With r²SCAN, we obtain for In₂Ge₂Ga₂Te₃Se₃ in Amm2 (remark: doubtful: the cell and its end members may not have kept one structure) an InGeGaTe₃–InGeGaSe₃ mixing energy (I4mm endmembers as reference) of 14.45 meV per atom.